Simulation summary

With PBE0-D3(BJ), we obtain for the gas-phase reaction Mo(iPr)F5 → MoF5 + iPr an initial-state Mo-C bond length for the ligand that is lost of 2.154 Å, a total Mayer-Wiberg bond order to the leaving ligand of 0.81, a relaxed force constant of the bond that breaks of 131 N/m, a net charge on the dissociating ligand in the undissociated reactant from Bader analysis of 0.04 e and an electronic dissociation energy to unrelaxed fragments of 219 kJ/mol. With PBE0-D3(BJ), we obtain for the gas-phase reaction Mo(CO)5 → Mo(CO)4 + CO an initial-state Mo-C bond length for the ligand that is lost of 2.046 Å, a total Mayer-Wiberg bond order to the leaving ligand of 0.82, a relaxed force constant of the bond that breaks of 198 N/m, a net charge on the dissociating ligand in the undissociated reactant from Bader analysis of -0.24 e and an electronic dissociation energy to unrelaxed fragments of 189 kJ/mol. Calculations on the gas-phase reaction Mo(CO)6 → Mo(CO)5 + CO with PBE0-D3(BJ) yield an initial-state Mo-C bond length for the ligand that is lost of 2.051 Å, a total Mayer-Wiberg bond order to the leaving ligand of 0.79, a relaxed force constant of the bond that breaks of 205 N/m, a net charge on the dissociating ligand in the undissociated reactant from Bader analysis of -0.22 e and an electronic dissociation energy to unrelaxed fragments of 192 kJ/mol. Calculations on the gas-phase reaction Mo(CO)5(PF3) → Mo(CO)4(PF3) + CO with PBE0-D3(BJ) yield an initial-state Mo-C bond length for the ligand that is lost of 2.049 Å, a total Mayer-Wiberg bond order to the leaving ligand of 0.80, a relaxed force constant of the bond that breaks of 207 N/m, a net charge on the dissociating ligand in the undissociated reactant from Bader analysis of -0.22 e and an electronic dissociation energy to unrelaxed fragments of 195 kJ/mol. With PBE0-D3(BJ), we obtain for the gas-phase reaction Mo(tBu)F5 → MoF5 + tBu an initial-state Mo-C bond length for the ligand that is lost of 2.198 Å, a total Mayer-Wiberg bond order to the leaving ligand of 0.76, a relaxed force constant of the bond that breaks of 159 N/m, a net charge on the dissociating ligand in the undissociated reactant from Bader analysis of 0.07 e and an electronic dissociation energy to unrelaxed fragments of 212 kJ/mol. Calculations on the gas-phase reaction Mo(iPr)Cl5 → MoCl5 + iPr with PBE0-D3(BJ) yield an initial-state Mo-C bond length for the ligand that is lost of 2.267 Å, a total Mayer-Wiberg bond order to the leaving ligand of 0.70, a relaxed force constant of the bond that breaks of 92 N/m, a net charge on the dissociating ligand in the undissociated reactant from Bader analysis of 0.16 e and an electronic dissociation energy to unrelaxed fragments of 172 kJ/mol.